* amorphous In-Ga oxide (In:Ga = 1:2), In atom (with a share of the trapped electrons; neighbours O at 2.32, 2.33, 2.38, 2.43 and 2.61 Å; nearest metal In at 3.11 Å; 3.54 Å from the defect) at interstitial H (charge -1; as a hydroxyl; nearest metals Ga at 2.5 Å, In at 2.6 Å, Ga at 2.7 Å, In at 2.7 Å and In at 3.5 Å): LAK ΔSCF on r²SCAN geometries (remark: not checked against measurements; a learned potential made the glass; metals trap two of the electrons, and in HSE06 such forms are almost never as stable as charge +1; includes a lasting rearrangement of the glass; without the cell's charged background, about 0.2 eV higher per unit of positive charge) In 3d binding energy relative to the average for indium in the defect-free film -0.28 eV
* amorphous indium zinc oxide with an atomic In:Zn ratio of 1:1, In atom (neighbours O at 2.03, 2.11, 2.15, 2.27, 2.44 and 2.52 Å; nearest metal Zn at 3.27 Å; 2.04 Å from the defect) at an O vacancy (charge +2; the missing O was bonded to 3 In and 2 Zn; nearest metals In at 2.0 Å, In at 2.4 Å, Zn at 2.5 Å, Zn at 2.7 Å and In at 2.7 Å): HSE06 ΔSCF on r²SCAN geometries (remark: not checked against measurements; a learned potential made the glass; without the cell's charged background, about 0.2 eV higher per unit of positive charge) In 3d binding energy relative to the average for indium in the defect-free film 0.29 eV
* amorphous indium gallium oxide with an atomic In:Ga ratio of 1:1, In atom (with a share of the trapped electrons; neighbours O at 2.11, 2.20, 2.27 and 2.41 Å; nearest metal In at 2.93 Å; 3.32 Å from the defect) at interstitial H (charge -1; as a hydroxyl; nearest metals Ga at 2.5 Å, In at 2.6 Å, Ga at 2.8 Å, In at 3.2 Å and In at 3.3 Å): HSE06 ΔSCF on r²SCAN geometries (remark: not checked against measurements; a learned potential made the glass; metals trap two of the electrons, and in HSE06 such forms are almost never as stable as charge +1; without the cell's charged background, about 0.2 eV higher per unit of positive charge) In 3d binding energy relative to the average for indium in the defect-free film -0.33 eV
* amorphous In-Ga oxide (In:Ga = 1:5), In atom (with a share of the trapped electrons; neighbours O at 2.15, 2.21, 2.21 and 2.56 Å; nearest metal Ga at 2.59 Å; 3.85 Å from the defect) at an O vacancy holding one H (charge -1; as H on metal; the missing O was bonded to 3 Ga; nearest metals Ga at 1.8 Å, Ga at 1.9 Å, Ga at 2.2 Å, Ga at 3.3 Å and Ga at 3.9 Å): LAK ΔSCF on r²SCAN geometries (remark: not checked against measurements; a learned potential made the glass; metals trap two of the electrons, and in HSE06 such forms are almost never as stable as charge +1; without the cell's charged background, about 0.2 eV higher per unit of positive charge) In 3d binding energy relative to the average for indium in the defect-free film -0.42 eV
* amorphous InGaZnO4, In atom (neighbours O at 2.13, 2.17, 2.19, 2.20 and 2.26 Å; H at 1.97 Å; nearest metal Zn at 3.14 Å; 1.97 Å from the defect) at an O vacancy holding one H (charge +1; as H on metal; the missing O was bonded to 3 In and 1 Ga; nearest metals In at 2.1 Å, In at 2.2 Å, Ga at 2.3 Å, In at 2.3 Å and Ga at 3.3 Å): LAK ΔSCF on r²SCAN geometries (remark: not checked against measurements; a learned potential made the glass; without the cell's charged background, about 0.2 eV higher per unit of positive charge) In 3d binding energy relative to the average for indium in the defect-free film 0.09 eV
* amorphous In-Ga-Zn oxide (In:Ga:Zn = 2:2:1), In atom (neighbours O at 2.06, 2.07, 2.14, 2.15, 2.37 and 2.45 Å; nearest metal Ga at 2.97 Å), defect-free, quenched sample 6: r²SCAN ΔSCF (remark: not checked against measurements; a learned potential made the glass) In 3d binding energy relative to the average for indium in the defect-free film -0.08 eV
* a-InGaZnO (In:Ga:Zn = 5:1:3), In atom (with a share of the trapped electrons; neighbours O at 2.11, 2.16, 2.25 and 2.41 Å; nearest metal In at 2.87 Å; 3.38 Å from the defect) at interstitial H (charge -1; as a hydroxyl; nearest metals Zn at 2.6 Å, In at 2.8 Å, In at 2.9 Å, In at 3.1 Å and In at 3.1 Å): LAK ΔSCF on r²SCAN geometries (remark: not checked against measurements; a learned potential made the glass; metals trap two of the electrons, and in HSE06 such forms are almost never as stable as charge +1; includes a lasting rearrangement of the glass; without the cell's charged background, about 0.2 eV higher per unit of positive charge) In 3d binding energy relative to the average for indium in the defect-free film -0.25 eV
* a-InGaZnO (In:Ga:Zn = 5:1:6), random atom, defects: none: HSE06 ΔSCF on r²SCAN geometries (remark: not checked against measurements; a learned potential made the glass) In 3d core-level shift (CLS) averaged over 8 sites and referenced to the mean In binding energy in the defect-free film -0.04 eV, lowest In 3d core-level shift among 8 sites, relative to the mean In 3d binding energy of the defect-free film -0.38 eV, E<sub>b</sub>(In 3d, highest of 8 sites) − E<sub>b</sub>(In 3d, defect-free film mean) 0.18 eV, 1σ spread of the In 3d core-level binding-energy shift over 8 sites 0.19 eV, average In 3d binding energy shift of the 4 In atoms coordinated by 5 O, with respect to the In average in the defect-free film -0.02 eV, average In 3d binding energy shift of the 4 In atoms coordinated by 6 O, with respect to the In average in the defect-free film -0.07 eV